DFT-PBEsol gives HfSnGe2O8 [Imm2] a min. optical phonon freq. at Γ (imag. as negative) of 52.55 cm⁻¹.

DFT-HSE06 gives V$_2$MoAu [P4/nmm] (remark: doubtful: it includes the strain energy of another functional's geometry) an enthalpy of formation of -0.08 eV atom⁻¹.

DFT (LDA) gives a neutral Ge-on-Te antisite (site 2 of 2) in Sc8Ge3BiTe4 [R-3m] (32-atom cell) a DOS within ~0.4 eV of E$_F$ of 0.282 states/eV per atom.

v2-sregTM gives F substituting for O (next to 3 Ir) in MoIr3O8 [R-3] (1 in 16) a DOS within ~0.4 eV of E$_F$ of 0.381 states/eV per atom.